W2Se3Te, sheet, +1.5% uniaxial strain in its plane, at right angles to a shortest lattice vector
functional: Stillinger-Weber (force field)
strain energy: 2.542 meV/atom
σ_2D (uniaxial, tensile positive): 1.667 N/m

hollandite KIr4O8 [I4/m], uniaxially strained by +2% along [001], zero transverse strain
functional: MACE-MPA-0 (machine-learned potential)
strain energy: 4.647 meV/atom
uniaxial stress σ (positive in tension): 5.835 GPa

In2Ga3AlSb6 [Cm], applied [010]–[100] shear of +2.4%
functional: DFT (r2SCAN)
strain energy: 1.720 meV/atom
shearing stress: 0.712 GPa

ordered Sc0.8Al0.2N [Immm], biaxially strained by +0.8% in the (010) plane
functional: DFT (PBEsol)
strain energy: 1.826 meV/atom
mean in-plane stress (negative in compression): 3.620 GPa

orthorhombic MgSiN2 [Pna21], -1.2% uniaxial strain along [010]
functional: DFT (PBEsol)
strain energy: 1.040 meV/atom
uniaxial stress σ (positive in tension): -2.588 GPa

Y3Sc2InN6 [P2/m], uniaxially strained by +1.5% along [100], zero transverse strain
functional: PET-OMat-S+D3(BJ) (machine-learned potential)
strain energy: 2.773 meV/atom
uniaxial stress σ (positive in tension): 4.535 GPa

Ag3Cu2NiSn2 [Pm], biaxially strained by -1.5% in the (001) plane
functional: PET-OMat-S (machine-learned potential)
strain energy: 2.534 meV/atom
mean in-plane stress (negative in compression): -1.593 GPa

BP [P-6m2], -1% biaxial strain in the (0001) plane
functional: rev-vdW-DF2
strain energy: 5.363 meV/atom
mean in-plane stress (negative in compression): -5.430 GPa

cubic indium digermanate, biaxially strained by -1% in the (001) plane
functional: DFT (r2SCAN)
strain energy: 3.421 meV/atom
mean in-plane stress (negative in compression): -4.795 GPa

strontium cerium oxide [P3m1], -3% biaxial strain in (0001), no Poisson relaxation
functional: DFT (PBE)
strain energy: 29.18 meV/atom
mean in-plane stress (negative in compression): -10.21 GPa

Sb2S3, sheet, +2% biaxial strain in its plane
functional: DFT (PBE)
strain energy: 2.517 meV/atom
mean in-plane 2D stress (positive = tensile): 0.893 N/m

L10 PtPd, biaxially strained by +0.75% in the (001) plane
functional: EAM (force field)
strain energy: 1.052 meV/atom
mean in-plane stress (negative in compression): 1.509 GPa